crystal & theory & remark & result \\
\hline
Ti$_{5}$Te$_{4}$ (110)/CaZn$_{2}$As$_{2}$ (0001) & r²SCAN+rVV10 & this method failed a lab check: work of separation & work of separation 0.693 J/m² \\
AuSn (0001)/Ti$_{2}$AlC (0001) & r²SCAN+rVV10 & - & work of separation 3.78 J/m²; shortest distance across 2.67 Å; contact potential -0.302 eV \\
P-3m1 CaCd2Sb2(0001) on Fm-3m BaO(100) & r²SCAN+rVV10 & - & work of separation 0.837 J/m²; shortest distance across 2.33 Å; interface dipole 2.31 eV \\
I4/mmm Ba3In2O6(001) on F-43m CdTe(100) & r²SCAN+rVV10 & - & work of separation 0.583 J/m²; shortest distance across 2.19 Å; interface dipole -1.89 eV \\
Fm-3m Au(100) on Fm-3m SrSe(100) & r²SCAN+rVV10 & this method failed a lab check: work of separation & work of separation 0.998 J/m² \\
antimony (0001)/CaGeN$_{2}$ (110) & r²SCAN+rVV10 & this method failed a lab check: work of separation & work of separation 0.611 J/m² \\
ScNiBi (110)/silicon (110) & r²SCAN+rVV10 & - & work of separation 2.16 J/m²; shortest distance across 2.26 Å; interface dipole -1.08 eV \\
lithium zinc phosphide (110)/SrGd$_{2}$O$_{4}$ (001) & r²SCAN+rVV10 & - & work of separation 0.899 J/m²; shortest distance across 1.80 Å; interface dipole 0.666 eV \\
tungsten monoboride (001)/TiP$_{2}$S$_{6}$ (110) & r²SCAN+rVV10 & this method failed a lab check: work of separation & work of separation 1.02 J/m² \\
indium phosphide (110)/germanium (110) & r²SCAN+rVV10 & - & work of separation 2.09 J/m²; shortest distance across 2.35 Å; interface dipole -0.139 eV \\
aluminum (100)/scandium monotelluride (10-10) & r²SCAN+rVV10 & - & work of separation 0.653 J/m²; shortest distance across 2.81 Å; contact potential 0.738 eV \\
ZrTe$_{2}$ (2L) & r²SCAN+rVV10 & this method failed a lab check: work of separation & work of separation 0.328 J/m² \\
copper zinc silicon sulfide (010)/t-ZrO$_{2}$ (101) & r²SCAN+rVV10 & - & work of separation 0.817 J/m²; shortest distance across 2.06 Å; interface dipole 0.295 eV \\
vanadium dihydride (110)/FeAl$_{3}$Si$_{2}$ (001) & r²SCAN+rVV10 & - & work of separation 3.01 J/m²; shortest distance across 1.76 Å; contact potential -0.776 eV \\
magnesium cyanamide (11-20)/trigonal silica (10-10), fit 2 & r²SCAN+rVV10 & - & work of separation 1.30 J/m²; shortest distance across 1.72 Å; interface dipole -2.04 eV \\
bismuth metasilicate (100)/lanthanum indate (110) & r²SCAN+rVV10 & - & work of separation 1.92 J/m²; shortest distance across 2.11 Å; interface dipole 0.563 eV \\
magnesium phosphide (110)/magnesium orthogermanate (110) & r²SCAN+rVV10 & - & work of separation 2.38 J/m²; shortest distance across 1.97 Å; interface dipole -0.236 eV \\
Y$_{3}$Ge$_{4}$ (001)/hexagonal carbon (0001) & r²SCAN+rVV10 & - & work of separation 0.589 J/m²; shortest distance across 2.83 Å; contact potential -1.14 eV \\
hafnium silicate (100)/Bi$_{2}$OS$_{2}$ (001) & r²SCAN+rVV10 & - & work of separation 0.653 J/m²; shortest distance across 2.72 Å; interface dipole 0.354 eV \\
antimony telluride (0001)/hexagonal zinc sulfide (0001)A [4H polytype] & r²SCAN+rVV10 & - & work of separation 0.468 J/m²; shortest distance across 2.58 Å; interface dipole -0.0898 eV \\
copper niobium selenide (110)/lanthanum hafnate (110) & r²SCAN+rVV10 & - & work of separation 0.694 J/m²; shortest distance across 1.90 Å; interface dipole 1.35 eV \\
LaAsTe (001)/silicon carbide (110) [F-43m], fit 2 & r²SCAN+rVV10 & - & work of separation 1.27 J/m²; shortest distance across 2.54 Å; interface dipole -0.933 eV \\
silicon (111)/Bi$_{2}$Te$_{2}$Se (0001) & r²SCAN+rVV10 & - & work of separation 0.768 J/m²; shortest distance across 2.74 Å; interface dipole 0.239 eV \\
rhombohedral copper aluminum oxide (01-12)/InGaO$_{3}$ (11-20) & r²SCAN+rVV10 & - & work of separation 1.17 J/m²; shortest distance across 1.93 Å; interface dipole 0.719 eV \\